DFT results

Compound	System	Theory	Remark	Result
amorphous InGaZnO$_{4}$	O atom (bonded to 3 In and 1 Zn; 3.36 Å from the defect) at interstitial H (charge +1; as a hydroxyl; nearest metals Ga at 2.4 Å, Ga at 2.6 Å, In at 2.7 Å, In at 2.8 Å and In at 2.8 Å)	HSE06 on r²SCAN geometries	such values missed their lab check; a learned potential made the glass	NQCC C_Q for ¹⁷O 3.89 MHz
amorphous In$_{2}$O$_{3}$	O atom (bonded to 4 In; 2.83 Å from the defect) (the higher in coupling of 2 such) at an O vacancy holding one H (charge +1; as H on metal; the missing O was bonded to 4 In; nearest metals In at 1.9 Å, In at 2.2 Å, In at 2.3 Å, In at 2.5 Å and In at 3.7 Å)	DFT (r2SCAN)	such values missed their lab check; a learned potential made the glass; the sign means little, as η is near 1	NQCC C_Q for ¹⁷O 2.77 MHz; EFG tensor asymmetry 0.93
amorphous Ga-Zn oxide (Ga:Zn = 1:5)	O atom (neighbours Zn at 1.83 Å (which has 3 O), Zn at 1.89 Å (5 O), Zn at 1.94 Å (4 O); 3.22 Å from the defect) at an O vacancy (charge +2; the missing O was bonded to 4 Zn; nearest metals Zn at 2.3 Å, Zn at 2.7 Å, Zn at 2.8 Å, Zn at 3.4 Å and Zn at 3.7 Å)	HSE06 on r²SCAN geometries	such values missed their lab check; a learned potential made the glass	NQCC C_Q for ¹⁷O 3.74 MHz; EFG tensor asymmetry 0.62
amorphous multicomponent oxide with In, Ga and Zn cations in a mole ratio of 1:1:4	O atom (bonded to 1 Ga and 3 Zn at 1.87 to 2.04 Å), quenched structure 1, no defects	LAK on r²SCAN geometries	such values missed their lab check; a learned potential made the glass; the sign means little, as η is near 1	NQCC C_Q for ¹⁷O 1.63 MHz
a-InGaO (In:Ga = 3:1)	O atom (bonded to 3 In at 2.05 to 2.10 Å), quenched structure 2, no defects	LAK on r²SCAN geometries	such values missed their lab check; a learned potential made the glass	NQCC C_Q for ¹⁷O 5.09 MHz
amorphous multicomponent oxide with In, Ga and Zn cations in a mole ratio of 2:1:1	O atom (bonded to 1 In, 1 Ga and 1 Zn at 1.86 to 2.10 Å), quenched structure 3, no defects	r²SCAN with semicore states	such values missed their lab check; a learned potential made the glass	NQCC C_Q for ¹⁷O 5.14 MHz
amorphous multicomponent oxide with In, Ga and Zn cations in a mole ratio of 1:3:6	O atom (bonded to 4 Zn; 3.39 Å from the defect) at interstitial H (charge -1; as H on metal; nearest metals Zn at 1.7 Å, Zn at 1.7 Å, Zn at 2.9 Å, Ga at 3.0 Å and Zn at 3.3 Å)	HSE06 on r²SCAN geometries	such values missed their lab check; a learned potential made the glass; usually not the lowest form at this charge; includes a lasting rearrangement of the glass	NQCC C_Q for ¹⁷O 1.86 MHz
amorphous multicomponent oxide with In, Ga and Zn cations in a mole ratio of 4:1:1	O atom (bonded to 2 In and 1 Ga; 3.12 Å from the defect) at interstitial H (charge -1; as a hydroxyl; nearest metals Zn at 2.3 Å, Ga at 2.5 Å, In at 2.5 Å, Zn at 2.7 Å and Ga at 2.8 Å)	DFT (r2SCAN)	such values missed their lab check; a learned potential made the glass; it may ionize in a larger cell; metals trap two of the electrons, and in HSE06 such forms are almost never as stable as charge +1	NQCC C_Q for ¹⁷O 3.83 MHz; EFG tensor asymmetry 0.58
amorphous In-Zn oxide (In:Zn = 1:3)	O atom (bonded to 4 Zn; 3.46 Å from the defect) at an O vacancy (charge +2; the missing O was bonded to 1 In and 3 Zn; nearest metals Zn at 1.7 Å, In at 2.0 Å, Zn at 2.6 Å, Zn at 3.1 Å and Zn at 3.2 Å)	LAK on r²SCAN geometries	such values missed their lab check; a learned potential made the glass	NQCC C_Q for ¹⁷O 1.37 MHz
amorphous multicomponent oxide with In, Ga and Zn cations in a mole ratio of 3:1:1	O atom (bonded to 2 In and 1 Ga; 3.65 Å from the defect) at an O vacancy (charge +2; the missing O was bonded to 3 In; nearest metals In at 2.6 Å, In at 2.6 Å, In at 2.7 Å, In at 3.1 Å and In at 3.5 Å)	LAK on r²SCAN geometries	such values missed their lab check; a learned potential made the glass	NQCC C_Q for ¹⁷O 5.55 MHz
amorphous In-Ga-Zn oxide (In:Ga:Zn = 1:2:1)	O atom (bonded to 3 In and 1 Ga; 3.90 Å from the defect) at interstitial H (charge -1; as a hydroxyl; nearest metals In at 2.5 Å, In at 2.6 Å, In at 2.6 Å, Ga at 2.9 Å and In at 3.0 Å)	LAK on r²SCAN geometries	such values missed their lab check; a learned potential made the glass; it may ionize in a larger cell; metals trap two of the electrons, and in HSE06 such forms are almost never as stable as charge +1; includes a lasting rearrangement of the glass	NQCC C_Q for ¹⁷O 1.20 MHz
amorphous In-Ga-Zn oxide (In:Ga:Zn = 5:1:6)	O atom (bonded to 2 In and 2 Zn; 3.50 Å from the defect) at an O vacancy (charge +2; the missing O was bonded to 1 In and 3 Zn; nearest metals Zn at 1.8 Å, Zn at 2.4 Å, Zn at 2.5 Å, Zn at 2.9 Å and In at 3.2 Å)	DFT (r2SCAN)	such values missed their lab check; a learned potential made the glass	NQCC C_Q for ¹⁷O 3.30 MHz; EFG tensor asymmetry 0.67
a-InZnO (In:Zn = 1:1)	O atom (bonded to 2 In and 2 Zn; 2.76 Å from the defect) at an O vacancy holding one H (charge +1; as H on metal; the missing O was bonded to 1 In and 3 Zn; nearest metals Zn at 1.9 Å, In at 1.9 Å, Zn at 2.1 Å, Zn at 2.6 Å and Zn at 3.3 Å)	LAK on r²SCAN geometries	such values missed their lab check; a learned potential made the glass	NQCC C_Q for ¹⁷O 3.39 MHz
amorphous multicomponent oxide with In, Ga and Zn cations in a mole ratio of 2:2:1	O atom (of a hydroxyl; neighbours Ga at 2.02 Å (which has 5 O), Zn at 2.07 Å (4 O), In at 2.48 Å (6 O); H at 0.979 Å; 0.98 Å from the defect) at interstitial H (charge +1; as a hydroxyl; nearest metals Ga at 2.5 Å, Zn at 2.6 Å, In at 2.8 Å, In at 2.8 Å and In at 3.0 Å)	DFT (r2SCAN)	such values missed their lab check; a learned potential made the glass	NQCC C_Q for ¹⁷O -5.77 MHz; EFG tensor asymmetry 0.79
amorphous multicomponent oxide with In, Ga and Zn cations in a mole ratio of 1:3:2	O atom (bonded to 1 In, 1 Ga and 1 Zn; 2.92 Å from the defect) at an O vacancy holding one H (charge +1; as H on metal; the missing O was bonded to 2 In, 1 Ga and 1 Zn; nearest metals Ga at 1.7 Å, In at 2.1 Å, In at 2.6 Å, Zn at 2.6 Å and Ga at 3.7 Å)	HSE06 on r²SCAN geometries	such values missed their lab check; a learned potential made the glass	NQCC C_Q for ¹⁷O 5.12 MHz
amorphous In-Zn oxide (In:Zn = 1:2)	O atom (bonded to 2 In and 2 Zn; 3.07 Å from the defect) (the higher in coupling of 2 such) at interstitial H (charge -1; as a hydroxyl; nearest metals Zn at 2.4 Å, In at 2.4 Å, In at 2.8 Å, Zn at 3.0 Å and In at 3.0 Å)	HSE06 on r²SCAN geometries	such values missed their lab check; a learned potential made the glass; it may ionize in a larger cell; metals trap two of the electrons, and in HSE06 such forms are almost never as stable as charge +1	NQCC C_Q for ¹⁷O 2.68 MHz
amorphous Ga$_{2}$O$_{3}$	O atom (of a hydroxyl; neighbours Ga at 1.89 Å (which has 4 O), Ga at 1.99 Å (5 O); H at 0.985 Å; 0.98 Å from the defect) at interstitial H (charge +1; as a hydroxyl; nearest metals Ga at 2.4 Å, Ga at 2.5 Å, Ga at 2.8 Å, Ga at 3.3 Å and Ga at 3.3 Å)	LAK on r²SCAN geometries	such values missed their lab check; a learned potential made the glass; includes a lasting rearrangement of the glass; the sign means little, as η is near 1	NQCC C_Q for ¹⁷O -5.96 MHz; EFG tensor asymmetry 0.98
a-InGaO (In:Ga = 1:5)	O atom (bonded to 1 In and 3 Ga; 2.52 Å from the defect) at an O vacancy (charge +2; the missing O was bonded to 2 In and 2 Ga; nearest metals Ga at 2.0 Å, In at 2.4 Å, In at 3.0 Å, Ga at 3.1 Å and In at 3.3 Å)	HSE06 on r²SCAN geometries	such values missed their lab check; a learned potential made the glass; includes a lasting rearrangement of the glass	NQCC C_Q for ¹⁷O 4.48 MHz
a-GaZnO (Ga:Zn = 1:2)	O atom (bonded to 1 Ga and 2 Zn; 3.75 Å from the defect) at an O vacancy (charge 0; the missing O was bonded to 1 Ga and 2 Zn; nearest metals Zn at 1.4 Å, Ga at 1.5 Å, Zn at 2.2 Å, Ga at 3.2 Å and Ga at 3.5 Å)	HSE06 on r²SCAN geometries	such values missed their lab check; a learned potential made the glass	NQCC C_Q for ¹⁷O 5.90 MHz
a-InGaO (In:Ga = 2:1)	O atom (bonded to 4 In; 3.92 Å from the defect) at an O vacancy holding one H (charge +1; as H on metal; the missing O was bonded to 2 In and 1 Ga; nearest metals In at 2.0 Å, In at 2.1 Å, Ga at 2.8 Å, In at 3.1 Å and Ga at 3.2 Å)	HSE06 on r²SCAN geometries	such values missed their lab check; a learned potential made the glass; includes a lasting rearrangement of the glass; the sign means little, as η is near 1	NQCC C_Q for ¹⁷O -3.04 MHz
amorphous In-Ga-Zn oxide (In:Ga:Zn = 3:1:2)	O atom (bonded to 3 In and 1 Zn at 2.09 to 2.29 Å), defect-free, quenched sample 7	HSE06 on r²SCAN geometries	such values missed their lab check; a learned potential made the glass; the sign means little, as η is near 1	NQCC C_Q for ¹⁷O -2.36 MHz
amorphous multicomponent oxide with In, Ga and Zn cations in a mole ratio of 2:3:1	O atom (bonded to 3 In at 2.05 to 2.21 Å), quenched structure 1, no defects	LAK on r²SCAN geometries	such values missed their lab check; a learned potential made the glass	NQCC C_Q for ¹⁷O 4.93 MHz
amorphous multicomponent oxide with In, Ga and Zn cations in a mole ratio of 3:2:1	O atom (bonded to 1 In and 2 Ga; 3.64 Å from the defect) at interstitial H (charge -1; as a hydroxyl; nearest metals Zn at 2.3 Å, Ga at 2.5 Å, In at 2.7 Å, In at 2.7 Å and In at 2.7 Å)	HSE06 on r²SCAN geometries	such values missed their lab check; a learned potential made the glass; it may ionize in a larger cell; metals trap two of the electrons, and in HSE06 such forms are almost never as stable as charge +1; includes a lasting rearrangement of the glass	NQCC C_Q for ¹⁷O 3.60 MHz
a-GaZnO (Ga:Zn = 1:1)	O atom (bonded to 1 Ga and 3 Zn; 2.89 Å from the defect) at an O vacancy (charge 0; the missing O was bonded to 3 Ga; nearest metals Ga at 1.5 Å, Ga at 1.7 Å, Ga at 2.7 Å, Zn at 3.1 Å and Zn at 3.2 Å)	DFT (r2SCAN)	such values missed their lab check; a learned potential made the glass	NQCC C_Q for ¹⁷O 2.79 MHz; EFG tensor asymmetry 0.78